At the r²SCAN with HSE06 band edges level, Al on Si's site in beta-Y2Si2O7 (space group C2/m) shows a transition level above valence band (0/-1) of 1.29 eV and a transition level below conduction band (0/-1) of 5.31 eV.
According to r²SCAN+rVV10, the (101) surface of CuAlTe2 (space group I-42d) (ending in Te over Al, from the bulk band edges) has an electron affinity of 3.30 eV.
At the r2SCAN meta-GGA level, the (101) surface of CuScOSe (space group P4/nmm) (ending in Sc over CuO, from the bulk band edges) shows an ionization potential of 3.80 eV.
At the r²SCAN with HSE06 band edges level, Tm on Ta's site in Ta9VO25 (space group I-4) (site 8g at 0.12 0.68 1.0, in the growth that favours it most) shows a formation energy with Fermi level at valence band top (charge +1) of 2.68 eV and a formation energy with Fermi level at valence band top (charge -2) of 6.36 eV.
At the r²SCAN+rVV10 level, Sb8Se9S3 (space group P-1) shows an energy of formation of -0.29 eV per atom.
According to r²SCAN+rVV10 with HSE06 band edges, V_{Pt} in alpha-PtO2 (space group #186) (in equilibrium with the phases into which the crystal would decompose) (remark: further charges may be stable) has a formation energy with Fermi level at valence band top (charge 0) of 4.28 eV, a formation energy with Fermi level at valence band top (charge -1) of 5.12 eV, a formation energy with Fermi level at valence band top (charge -2) of 7.53 eV, a formation energy with Fermi level at valence band top (charge -3) of 10.52 eV and a formation energy with Fermi level at valence band top (charge -4) of 13.87 eV.
At the r2SCAN meta-GGA level, a dilute V solute on W's site in δ-WN (space group P-6m2) (remark: with a chemical potential of 0.0 eV for the replaced atom) shows a heat of solution from its element of -2.89 eV.
At the r²SCAN+rVV10 with HSE06 band edges level, Si_{Se} in SiSe2 (space group #122) (in the growth that favours it most) shows a formation energy with Fermi level at valence band top (charge +2) of 1.11 eV, a formation energy with Fermi level at valence band top (charge +1) of 1.53 eV, a formation energy with Fermi level at valence band top (charge 0) of 2.38 eV, a formation energy with Fermi level at valence band top (charge -1) of 4.15 eV and a formation energy with Fermi level at valence band top (charge -2) of 7.10 eV.